Calculated properties

At the Ziman's formula (on r2SCAN's electron-phonon coupling, with PBEsol's spin-orbit correction) level, CaPd2Au4 (I4/mmm) shows a temperature coefficient of the phonon-limited resistivity at room temperature (r2SCAN, with any spin-orbit correction) of 0.345 % per K.

At the Ziman's formula (on r2SCAN's electron-phonon coupling, with PBEsol's spin-orbit correction) level, HfVP (Pnma) shows a temperature coefficient of the phonon-limited resistivity at room temperature (r2SCAN, with any spin-orbit correction) of 0.399 % per K.

According to Ziman's formula (on r2SCAN's electron-phonon coupling, with PBEsol's spin-orbit correction), Hf6N (P-31m) has a temperature coefficient of the phonon-limited resistivity at room temperature (r2SCAN, with any spin-orbit correction) of 0.358 % per K.

At the Ziman's formula (on r2SCAN's electron-phonon coupling, with PBEsol's spin-orbit correction) level, WAl (P4/nmm) shows a temperature coefficient of the phonon-limited resistivity at room temperature (r2SCAN, with any spin-orbit correction) of 0.382 % per K.

According to Ziman's formula (on r2SCAN's electron-phonon coupling, with PBEsol's spin-orbit correction), LaHgAl (C2/m) has a temperature coefficient of the phonon-limited resistivity at room temperature (r2SCAN, with any spin-orbit correction) of 0.352 % per K.

According to Ziman's formula (on r2SCAN's electron-phonon coupling, with PBEsol's spin-orbit correction), CaAu4Cd2 (I4/mmm) has a temperature coefficient of the phonon-limited resistivity at room temperature (r2SCAN, with any spin-orbit correction) of 0.341 % per K.

According to Ziman's formula (on r2SCAN's electron-phonon coupling, with PBEsol's spin-orbit correction), TlSn2Te3 (P-3m1) (spin-orbit: if heavy) has a temperature coefficient of the phonon-limited resistivity at room temperature (r2SCAN, with any spin-orbit correction) of 0.338 % per K.

According to Ziman's formula (on r2SCAN's electron-phonon coupling, with PBEsol's spin-orbit correction), Ta4SeS (P4mm) has a temperature coefficient of the phonon-limited resistivity at room temperature (r2SCAN, with any spin-orbit correction) of 0.356 % per K.

According to Ziman's formula (on r2SCAN's electron-phonon coupling, with PBEsol's spin-orbit correction), Sr5Al5Sn (P-6m2) has a temperature coefficient of the phonon-limited resistivity at room temperature (r2SCAN, with any spin-orbit correction) of 0.365 % per K.

According to Ziman's formula (on r2SCAN's electron-phonon coupling, with PBEsol's spin-orbit correction), Hf3ZrBN3 (Pm-3m) has a temperature coefficient of the phonon-limited resistivity at room temperature (r2SCAN, with any spin-orbit correction) of 0.434 % per K.

According to Ziman's formula (on r2SCAN's electron-phonon coupling, with PBEsol's spin-orbit correction), HfRhGe (P-62m) has a temperature coefficient of the phonon-limited resistivity at room temperature (r2SCAN, with any spin-orbit correction) of 0.348 % per K.

According to Ziman's formula (on r2SCAN's electron-phonon coupling, with PBEsol's spin-orbit correction), Ac4N3 (R-3m) has a temperature coefficient of the phonon-limited resistivity at room temperature (r2SCAN, with any spin-orbit correction) of 0.372 % per K.

According to Ziman's formula (on r2SCAN's electron-phonon coupling, with PBEsol's spin-orbit correction), ScRe2 (Fd-3m) has a temperature coefficient of the phonon-limited resistivity at room temperature (r2SCAN, with any spin-orbit correction) of 0.361 % per K.

At the Ziman's formula (on r2SCAN's electron-phonon coupling, with PBEsol's spin-orbit correction) level, Sc3Te4 (R3m) shows a temperature coefficient of the phonon-limited resistivity at room temperature (r2SCAN, with any spin-orbit correction) of 0.355 % per K.

At the Ziman's formula (on r2SCAN's electron-phonon coupling, with PBEsol's spin-orbit correction) level, Ta3Al2C (P4132) shows a temperature coefficient of the phonon-limited resistivity at room temperature (r2SCAN, with any spin-orbit correction) of 0.384 % per K.

At the Ziman's formula (on r2SCAN's electron-phonon coupling, with PBEsol's spin-orbit correction) level, Hf3AlC2 MAX phase shows a temperature coefficient of the phonon-limited resistivity at room temperature (r2SCAN, with any spin-orbit correction) of 0.393 % per K.

According to Ziman's formula (on r2SCAN's electron-phonon coupling, with PBEsol's spin-orbit correction), BaPb6Sn2 (P4/mmm) has a temperature coefficient of the phonon-limited resistivity at room temperature (r2SCAN, with any spin-orbit correction) of 0.336 % per K.

At the Ziman's formula (on r2SCAN's electron-phonon coupling, with PBEsol's spin-orbit correction) level, Ni4InSb (Cmcm) shows a temperature coefficient of the phonon-limited resistivity at room temperature (r2SCAN, with any spin-orbit correction) of 0.361 % per K.

According to Ziman's formula (on r2SCAN's electron-phonon coupling, with PBEsol's spin-orbit correction), YOs2SiC (Cmcm) has a temperature coefficient of the phonon-limited resistivity at room temperature (r2SCAN, with any spin-orbit correction) of 0.390 % per K.

According to Ziman's formula (on r2SCAN's electron-phonon coupling, with PBEsol's spin-orbit correction), Zr6NiBi2 (P-62m) has a temperature coefficient of the phonon-limited resistivity at room temperature (r2SCAN, with any spin-orbit correction) of 0.355 % per K.

At the Ziman's formula (on r2SCAN's electron-phonon coupling, with PBEsol's spin-orbit correction) level, TiTa3C4 (I4/mmm) (spin-orbit: if heavy) shows a temperature coefficient of the phonon-limited resistivity at room temperature (r2SCAN, with any spin-orbit correction) of 0.418 % per K.

According to Ziman's formula (on r2SCAN's electron-phonon coupling, with PBEsol's spin-orbit correction), NaPt5Be4 (Pmmm) (spin-orbit: if heavy) has a temperature coefficient of the phonon-limited resistivity at room temperature (r2SCAN, with any spin-orbit correction) of 0.368 % per K.

According to Ziman's formula (on r2SCAN's electron-phonon coupling, with PBEsol's spin-orbit correction), Th5C (R-3m) has a temperature coefficient of the phonon-limited resistivity at room temperature (r2SCAN, with any spin-orbit correction) of 0.355 % per K.

At the Ziman's formula (on r2SCAN's electron-phonon coupling, with PBEsol's spin-orbit correction) level, ScHf (Pmma) (spin-orbit: if heavy) shows a temperature coefficient of the phonon-limited resistivity at room temperature (r2SCAN, with any spin-orbit correction) of 0.357 % per K.